At the DFT (r2SCAN) level, Pt3Si4Y2Zn in P-4m2 shows a mean Bader effective charge Q_B of Y of 1.79 e, a mean Bader effective charge Q_B of Pt of -2.15 e, a mean Bader effective charge Q_B of Zn of 0.15 e and a mean Bader effective charge Q_B of Si of 0.68 e. According to r2SCAN+rVV10 shifted to the HSE06 gap, GeS3Sr in C2/m has a long-wavelength limit of the optical refractive index n_∞ of 2.29, a high-frequency dielectric constant of 5.23, an index of refraction at 589 nm of 2.39, a long-wavelength Δn of 0.179, an optical anisotropy Δn (589 nm) of 0.209 and an Abbe number V_d of 16. At the DFT (r2SCAN) level, Ca2Cu3Ga6 in P-62m shows a first-neighbor distance r(Cu–Ga) of 2.39 angstrom and a first-neighbor distance r(Ca–Ga) of 3.14 angstrom. According to r2SCAN+rVV10, C13H12O2S2 in P21 has a number of electrons in occupied 2p states per C atom of 2.8, an occupied C 2p band center relative to the valence band maximum of -4.87 eV, a number of electrons in occupied 1s states per H atom of 0.7, an occupied H 1s band center relative to the valence band maximum of -5.41 eV, a number of electrons in occupied 2p states per O atom of 4.6 and an occupied O 2p band center relative to the valence band maximum of -3.31 eV.